Calculated properties

Calculations on Ta3Al4 intermetallic in Immm, orthorhombic with DFT (PBEsol) yield a ΔE_f of -0.2 eV/atom.

Calculations on the copper scandium telluride CuScTe2 in I-42d, tetragonal with HSE06 hybrid DFT (remark: doubtful: it includes the strain energy of another functional's geometry) yield a ΔE_f of -0.8 eV/atom.

Calculations on BiP4S4Sb3 in P1, triclinic with vdW-DF2 yield a ΔE_f of -0.1 eV/atom.

Calculations on ordered Zr0.75Ti0.25As in P3m1, trigonal with DFT-LDA (remark: doubtful: it includes the strain energy of another functional's geometry) yield a ΔE_f of -1.2 eV/atom.

With MS0, we obtain for Au6GaBi in Pmm2 (remark: doubtful: it includes the strain energy of another functional's geometry) a ΔE_f of 0.0 eV/atom.

Calculations on In3S2Te2 in C2/m, monoclinic with r2SCAN meta-GGA yield a ΔE_f of -0.5 eV/atom.

Calculations on the cadmium platinum palladium antimonide CdPt4PdSb in P4/mmm, tetragonal with TM yield a ΔE_f of -0.3 eV/atom.

Calculations on Pb5S5SnTe in P3m1, trigonal with SevenNet-l3i5 (machine-learned potential) yield a ΔE_f of -0.4 eV/atom.

Calculations on V3WTi2C6 in C2/m with DFT (PBEsol) yield a ΔE_f of -0.6 eV/atom.

Calculations on the cadmium tin chloride CdSnCl6 in R-3, rhombohedral with DFT (PBEsol) yield a ΔE_f of -1.0 eV/atom.

Calculations on LaCr4Se8 in R-3m (spins ferromagnetic) with WC (remark: doubtful: it includes the strain energy of another functional's geometry) yield a ΔE_f of -0.7 eV/atom.

Calculations on Ag3NaS2Se2Zr in Cmm2, orthorhombic with DFT-LDA yield a ΔE_f of -0.7 eV/atom.

With PET-MAD-S 1.6 (machine-learned potential), we obtain for Ba2SrZn3In9 intermetallic in Fmm2, orthorhombic a ΔE_f of -0.5 eV/atom.

With r2SCAN meta-GGA, we obtain for AuZn5 intermetallic in F-43m, cubic a ΔE_f of 0.0 eV/atom.

Calculations on the scandium manganese germanide ScMnGe in P4/nmm, tetragonal with SevenNet-l3i5 (machine-learned potential) yield a ΔE_f of -0.6 eV/atom.

Calculations on SbSe2 in C2/m, monoclinic with DFT-LDA (remark: doubtful: it includes the strain energy of another functional's geometry) yield a ΔE_f of -0.2 eV/atom.

Calculations on HfPd9Ga2 in P4/mmm with DFT-LDA yield a ΔE_f of -0.6 eV/atom.

Calculations on the magnesium manganese chloride Mg2MnCl6 in C2/m, monoclinic (spins ferromagnetic) with r2SCAN+rVV10 yield a ΔE_f of -2.0 eV/atom.

Calculations on Ge7S6Se in R-3 with mBEEF (remark: doubtful: it includes the strain energy of another functional's geometry) yield a ΔE_f of -0.1 eV/atom.

Calculations on the lead tantalum oxide Pb2TaO4 in I4/mmm, tetragonal with DFT-LDA yield a ΔE_f of -2.2 eV/atom.

With DFT-LDA, we obtain for MgO3Si perovskite (remark: doubtful: it includes the strain energy of another functional's geometry) a ΔE_f of -3.0 eV/atom. Measurements on it find a formation enthalpy of -1445.1 kJ/mol (perovskite, 298.15 K).

With HSE06 hybrid DFT, we obtain for the gold silicide AuSi in P6_3/mmc, hexagonal a ΔE_f of 0.2 eV/atom.

Calculations on Hf4VC2N3 in I4mm with OFR2 yield a ΔE_f of -1.5 eV/atom.

With HSE06 hybrid DFT, we obtain for Al2Au3GaTi3Zn3 in P-1, triclinic (P-1 order with 56% unlike pairs) (remark: doubtful: it includes the strain energy of another functional's geometry) a ΔE_f of -0.4 eV/atom.

Calculations on the vanadium platinum germanide VPtGe in P2_1/m, monoclinic with DFT-LDA (remark: doubtful: it includes the strain energy of another functional's geometry) yield a ΔE_f of -0.4 eV/atom.

Calculations on the niobium germanide Nb7Ge in I4/mmm, tetragonal with PET-OMat-S (machine-learned potential) yield a ΔE_f of -0.1 eV/atom.

With DFT (PBEsol), we obtain for Cd7S2Se2Te3 in R-3m a ΔE_f of -0.4 eV/atom.

Calculations on Li2S6SiTl2 in Cc, monoclinic with r2SCAN+SOC yield a ΔE_f of -0.8 eV/atom.

Calculations on the barium zirconium phosphide BaZrP2 in R-3m, rhombohedral with PET-MAD-S 1.6 (machine-learned potential) yield a ΔE_f of -1.4 eV/atom.

With DFT (PBEsol), we obtain for Mn2ZrCSi in Cmcm (spins ferromagnetic) a ΔE_f of -0.6 eV/atom.

Calculations on Zn4AtI7 in Cm with r2SCAN+rVV10 yield a ΔE_f of -0.8 eV/atom.

With r2SCAN meta-GGA, we obtain for BiGaO6Se in P312, trigonal (remark: doubtful: two programs disagree under PBEsol) a ΔE_f of -1.3 eV/atom.